Simulation summary

## Pt at the Σ5 (310)[001] symmetric tilt grain boundary in bcc Mo, substituting on the most open Mo site, one solute atom per 0.78 nm²
DFT (r2SCAN) results
remark: this method missed its lab check
E$_{seg}$ relative to a substitutional site in bulk Mo (negative if bound): -0.91 eV

## Ru segregated to the coincidence interface between Mo(001) and TiN(001), substitution at the most compressed Mo site, coverage one solute per 0.79 nm², 8 and 9 surface cells matched, relative rotation 45°, TiN strained -0.7% and -0.7%
DFT (r2SCAN) results
remark: not checked against measurements; an idealized interface, with no sites tried inside the TiN
E$_{seg}$ relative to a substitutional site in bulk Mo (negative if bound): -0.82 eV

## W-decorated Mo(110)–bcc Ta(110) coincidence interface, interfacial solute density of one atom per 0.63 nm², 9:8 surface cells in coincidence at 19.5°, tantalum layer strained by 1.1% and 1.1%
DFT (r2SCAN) results
remark: not checked against measurements; an idealized interface, with no sites tried inside the Ta; an atom of the conductor has entered the other material
solute segregation energy to the lowest-energy site from a substitutional site in bulk Mo (negative if bound): 0.00 eV